## Pd2B (110) surface (Pnnm, orthorhombic), 13.8 Å film
r2SCAN meta-GGA results
average DOS within approximately ±0.2 eV of the Fermi level: 0.281 states/eV per atom

## CaPdAgSi2 (I-4m2)
r2SCAN meta-GGA results
average DOS within approximately ±0.2 eV of the Fermi level: 0.413 states/eV per atom

## SrAu2AgZn2 (P-3m1), (10-10) surface, 3.9 Å film
optB88-vdW results
remark: doubtful
average DOS within approximately ±0.2 eV of the Fermi level: 0.244 states/eV per atom

## AgCu2 (P-3m1, trigonal)
SG4 results
average DOS within approximately ±0.2 eV of the Fermi level: 0.293 states/eV per atom
average Fermi velocity: 11.07 10⁵ m/s

## Hf2CBi (P63/mmc, hexagonal)
GGA-PBEsol results
average DOS within approximately ±0.2 eV of the Fermi level: 0.431 states/eV per atom

## W2Co (101) surface (I4/mcm, tetragonal), 7.4 Å film
r2SCAN meta-GGA results
average DOS within approximately ±0.2 eV of the Fermi level: 0.992 states/eV per atom

## Mn2Pd3 (001) surface (I4/mmm, tetragonal), 15.5 Å film
GGA-PBEsol results
remark: not the ground state
average DOS within approximately ±0.2 eV of the Fermi level: 0.471 states/eV per atom
near-EF spin polarization: -16.52 %
maximum local spin moment: 3.883 Bohr magnetons

## GdPt2Si2 (100) surface (P4/nmm, tetragonal), 8.3 Å film
r2SCAN meta-GGA results
average DOS within approximately ±0.2 eV of the Fermi level: 0.304 states/eV per atom
near-EF spin polarization: 15.22 %
maximum local spin moment: 6.813 Bohr magnetons

## LaScPd2Ga2 (10-10) surface (P-3m1, trigonal), 15.4 Å film
HSE06 hybrid DFT results
average DOS within approximately ±0.2 eV of the Fermi level: 0.555 states/eV per atom

## ScSnO2 (11-20) surface (R-3m, rhombohedral), 4.8 Å film
HSE06 hybrid DFT results
average DOS within approximately ±0.2 eV of the Fermi level: 0.105 states/eV per atom

## FePt4 (I4/m), (100) surface, 9.2 Å film
HSE06 hybrid DFT results
average DOS within approximately ±0.2 eV of the Fermi level: 0.574 states/eV per atom
near-EF spin polarization: -35.54 %
maximum local spin moment: 3.805 Bohr magnetons

## Hf2NiCu3Ga2 (11-20) surface (P3m1, trigonal), 8.2 Å film
r2SCAN meta-GGA results
average DOS within approximately ±0.2 eV of the Fermi level: 0.684 states/eV per atom

## PdNb2Te6 (C2/m), sheet, 1 layer
mTASK results
average DOS within approximately ±0.2 eV of the Fermi level: 0.210 states/eV per atom

## Au3In4Sb2 (010) surface (Immm, orthorhombic), 7.0 Å film
r2SCAN+SOC results
remark: doubtful: the cell's symmetry or starting geometry may have kept it from a lower structure
average DOS within approximately ±0.2 eV of the Fermi level: 0.392 states/eV per atom

## Fe5WSi4, (110) surface slab, about 8 Å thick (on the ordered crystal's own axes), with Os for the outermost Fe
HSE06 hybrid DFT results
average DOS within approximately ±0.2 eV of the Fermi level: 0.296 states/eV per atom

## Ti3Ir (Immm), (010) surface, 8.8 Å film
r2SCAN meta-GGA results
average DOS within approximately ±0.2 eV of the Fermi level: 1.212 states/eV per atom